Calculated properties

Formula	Space group	Case	Functional	Remark	Result
barium lanthanum selenide (Ba3La4Se9)	#146	-	GGA-PBEsol	-	elastic tensor component C33 74.60 GPa; elastic tensor component C44 16.77 GPa; ν (Hill average) 0.346; aggregate compressional wave velocity V_P 3.560 km/s; aggregate shear-wave velocity V_S 1.729 km/s; Debye temperature from elastic constants 177.2 K
ordered ZnSe0.125Te0.875	#156	biaxial ε_∥ = -3%, (10-10) plane	GW (G0W0@r2SCAN)	-	calculated lowest direct band-gap energy E_dir 1.750 eV
lonsdaleite-type elemental tin	-	biaxial ε_∥ = -1%, (0001) plane	PBEsol+SOC	-	electronic density of states near the Fermi level (within about 0.2 eV) 0.076 states/eV per atom
Li3BrI2	I4/mmm	-	r²SCAN	-	mean clamped-ion dielectric constant 3.578; mean long-wavelength refractive index 1.892; refractive index difference n_e − n_o -0.018
tin titanium fluoride (SnTiF6)	#225	-	GGA-PBEsol	-	ε(0) 22
Tl3RbS2	P-4m2	at 0.5 GPa	LDA	-	electronic density of states near the Fermi level (within about 0.2 eV) 0.061 states/eV per atom
orthorhombic tungstia	#60	under an applied pressure of 6 GPa	SevenNet-0 (machine-learned potential)	without LO-TO splitting	highest-frequency Γ mode without LO–TO splitting 1040 cm⁻¹
MgRhCu2	I4/mmm	-	HISS+SOC	-	V/N 14 A^3/atom
niobium vanadium fluoride (NbVF6)	#139	biaxial ε_∥ = +4.5%, (001) plane	v2-sregTM	-	magnetic moment per atom 0.0 μB per atom
Nb5Ga intermetallic	#10	-	HISS	-	electronic density of states near the Fermi level (within about 0.2 eV) 0.720 states/eV per atom
CsSr2SbO	P4/mmm	-	MACE-MPA-0 (machine-learned potential)	-	compression modulus 37 GPa
InHCl	I4/mmm	at 2 GPa	G0W0+BSE	-	E_b (lowest direct exciton) 0.472 eV; photon energy of the first optically allowed exciton resonance 3.850 eV; n_BSE(589 nm) 2.341